With AM05, we obtain for CeV₂ (space group P6/mmm, No. 191) a density of states within about 0.2 eV of the Fermi level of 1.810 states/eV per atom and a mean Fermi velocity of 2.290 10⁵ m/s. With WC, we obtain for CaHgZnSi₂ (space group I4̄m2, No. 119) a density of states within about 0.2 eV of the Fermi level of 0.192 states/eV per atom. Calculations on CsCl-type PdAl (uniaxial strain ∥ [111]: +1%) with rev-vdW-DF2 yield a density of states within about 0.2 eV of the Fermi level of 0.317 states/eV per atom, a mean Fermi velocity of 10.48 10⁵ m/s, an energy relative to the unstrained cell of 0.914 meV/atom and a uniaxial stress, positive in tension of 2.096 GPa. Calculations on Au₅PbGe (space group P4/mmm, No. 123) with r²SCAN yield a density of states within about 0.2 eV of the Fermi level of 0.317 states/eV per atom, an elastic constant C11 of 110.0 GPa, an elastic constant C12 of 91.29 GPa, an elastic constant C13 of 90.11 GPa, an elastic constant C33 of 126.9 GPa and an elastic constant C44 of -1.92 GPa.